Compound; Functional; Remark; Energy barrier for the surface reaction from the adsorbed initial state [eV]; Ea,app (from the gas-phase reactant) [eV]
reaction IrCp(CO)2* → Ir(cyclo[CCHCHCHCH])(CO)2* + H* on Al/Ir-terminated IrAl(110); r2SCAN+rVV10//rev-vdW-DF2; the same calculation in rev-vdW-DF2 missed its lab check; 0.62; -2.67